DFT results

crystal & symmetry & case & method & remark & result \\
\hline
free-standing (110) slab of monoclinic (P21/c) Hf0.5Zr0.5O2 with 8 cation layers & - & Hf and Zr in alternate planes, with 3 NH3 taken up on each face per 38 Å² cell & one-shot HSE06 on r2SCAN+rVV10 orbitals and geometries & not checked against measurements; some molecules are loosely bound and turn easily; sensitive to the arrangement of H & ionization energy shift with respect to the bare film (referenced to the bulk band edge, average of both faces) -0.61 eV \\
molybdenum silicide MoSi2 & I4/mmm & vacancy-mediated migration of yttrium, on Mo's site, paired with a vacancy of Mo, rich limits set by the pure elements or spontaneous vacancies, ignoring other compounds & PBEsol on r2SCAN geometries & the same calculation in r2SCAN missed its lab check; may not be converged with the cell's size; an upper bound; diffusion in real samples may be far faster & diffusion activation energy at the equilibrium vacancy concentration under Mo-rich conditions 9.36 eV; diffusion activation energy at the equilibrium vacancy concentration under Si-rich conditions 7.56 eV \\
near-interface oxygen interstitial in a-HfO2/ML-MoS2 & - & 0.1 Å into the monolayer MoS2 from interface 2, bonded to 3 Hf at charge +2, bonded to 3 Hf at charge -2, Fermi level at the VBM of monolayer MoS2, against O2 molecules & r2SCAN+rVV10 & one site in one model; its depth differs with its charge; not checked against measurements & E^f (q = -1) 1.35 eV \\
aqueous conversion of [Pd(C10H12N2O8)]²⁻ (square planar, singlet, ligand bound by 2 amine N and 2 carboxyl O) to [Pd(C10H12N2O8)(H2O)]²⁻ (square planar, singlet, ligand bound by 2 amine N and 1 carboxyl O) & - & balanced by liquid water; ligand, in any protonation state: ethylenediaminetetraacetate & r2SCAN-D4/SMD//B3LYP-D4 with no outer waters & not checked against measurements & standard Gibbs energy change (ΔG°, 25 °C) 15.7 kJ mol⁻¹ \\
nickel silicide Ni2Si & Pnma & point defect Pt_{Si}, rich limits set by the pure elements or spontaneous vacancies, ignoring other compounds & RPBE on r2SCAN geometries & not checked against measurements & solution energy of Pt under Ni-rich conditions, relative to bulk Pt 0.10 eV; solution energy of Pt under Si-rich conditions, relative to bulk Pt 1.64 eV \\
alpha-cristobalite SiO2 (101) surface carrying 4.9 × 10¹⁴ single silanols/cm² & - & band of the O-H stretch of hydrogen-bonded OH bonded to Hf (one mode per cell) at the reacting site after the step O-Hf(C5H5)2Cl* + H2O → O-Hf(C5H5)2(OH)* + HCl (earlier: HfCp2Cl2 binds at O-H and loses Cl as HCl), 1.6 nm² cell & rev-vdW-DF2 & such values missed their lab check in r2SCAN+rVV10; the product may have lower forms & band position (harmonic approximation) 3573 cm⁻¹ \\
titanium silicide TiSi2 & Cmcm & point defect Mo_{Si}, the lowest of the inequivalent sites, rich limits set by the pure elements or spontaneous vacancies, ignoring other compounds & RPBE on r2SCAN geometries & not checked against measurements & solution energy of Mo under Ti-rich conditions, relative to bulk Mo 0.55 eV; solution energy of Mo under Si-rich conditions, relative to bulk Mo 1.24 eV \\
amorphous gallium zinc oxide with an atomic Ga:Zn ratio of 5:1 & - & Ga atom (bonded to 4 O; 3.43 Å from the defect) at an O vacancy (charge +2; the missing O was bonded to 2 Ga and 2 Zn; nearest metals Ga at 2.2 Å, Ga at 2.4 Å, Zn at 2.5 Å, Zn at 2.8 Å and Ga at 3.4 Å) & DFT-r2SCAN & such values missed their lab check; a learned potential made the glass & C_Q (e²qQ/h) of ⁷¹Ga -18.4 MHz; EFG tensor asymmetry 0.84 \\
bare MgO(100) & - & ordered monolayer of the thiol C12H26S (R-SH → RS* + H*, R = dodecyl, H* on a surface anion), 3.79 molecules per nm², 1 per cell & r2SCAN+rVV10 on rev-vdW-DF2 geometries & this kind of calculation missed its lab check; such changes were mostly too negative; protons moved, so the layer isn't quite the equation's product & coating-induced work function change Δφ from the vacuum level shift under flat-band conditions -1.07 eV \\
polar orthorhombic (Pca21) HfO2 with Ho on 12.5% of the cation sites and compensating vacancies on 3.12% of the O sites & - & stress-free, one quasi-random Hf28Ho4O62 cell, uniform polarization reversal through the tetragonal structure & r2SCAN+rVV10 & - & mean anion displacement relative to the cations 0.413 Å; effective anion charge averaged over the switching path -1.99 e \\
alpha-AlF3 (01-12) slab with one surplus AlF3 formula unit on the surface & - & reaction Al(CH3CN)2* + 3 F* → AlF3(CH3CN)2(g) at the added Al atom (originally bonded to 5 F), 1.92 nm² cell & RPBE//r2SCAN+rVV10 & not checked against measurements; a state may be metastable & desorption energy (E_des) of the etch product 1.92 eV \\
monoclinic HfO2 & P21/c & interstitial H next to interstitial O, net spin 1 μB at charge -2 and 0 μB at charge -3, in a metastable form at charge -3 & HISS & one charge is never the lowest (negative U); the pair isn't bound at some charges; the host also self-traps holes; such values missed their lab check & vertical PL energy, valence band hole captured by the defect at q = -3 1.26 eV \\
bare (010) surface of NiSi (space group Pnma, b < a and b < c) & - & C atom (bonded to H and 2 C, and to Si of the surface) of adsorbed MgCp2 (with a ligand detached from its metal), coverage 0.89 per nm² & r2SCAN+rVV10 & the thin slab distorts; the surface is metastable, as it has a lower form; partly dissociated, with a bond stretched by over 18%; at best metastable, as a reacted form is lower & r(C-H) 1.09 Å; length of the shortest carbon–carbon bond 1.46 Å; length of the longest carbon–carbon bond 1.49 Å; d(C–Si_surf) 2.00 Å; z − z(top heavy atom of the adsorbate-free surface) 2.0 Å \\
zincblende ZnS & F-43m & point defect S_{Zn}, net spin 1 μB at charge +1 and 0 μB at charge 0 & DD-r2SCAN & such values missed their lab check & photon energy of vertical emission on electron capture at charge +1, if radiative 2.43 eV; vertical electron photoionization energy of the defect in charge state 0 3.55 eV; vertical PL energy, valence band hole captured by the defect at q = 0 0.38 eV; vertical optical ionization energy, hole to the valence band, initial charge state +1 1.51 eV \\
arsenic atom replacing gallium in a free-standing GaS monolayer & - & - & r2SCAN+rVV10 & a lower bound, as the guest's own compounds aren't counted; not checked against measurements & E_form (neutral, Ga-rich, solid As reservoir) 2.81 eV; E_form (neutral, S-rich, solid As reservoir) 1.35 eV \\
bare rutile SnO2(110) & - & ordered monolayer of the alcohol C10H5F17O (R-OH → RO* + H*, R = 1H,1H,2H,2H-perfluorodecyl, H* on a surface anion), 3.11 molecules per nm², 2 per cell & r2SCAN+rVV10 on rev-vdW-DF2 geometries & this kind of calculation missed its lab check; sensitive to the slab's thickness; such changes were mostly too negative & coating-induced work function change Δφ from the vacuum level shift under flat-band conditions 0.08 eV \\